Calculated properties

Calculations on a neutral Te-on-Se antisite (site 1 of 2) in Zn4Se2STe (space group Pm) (32-atom cell, from the pure elements) with r2SCAN+D4 (remark: doubtful: it includes the strain energy of another functional's geometry) yield an energy of formation of 0.7 eV. Calculations on the (001) surface of Co2GeSi (space group P21) (13.5 Å film) with PBE (remark: doubtful: it includes the strain energy of another functional's geometry) yield a surface energy per unit area of 1.8 J/m2.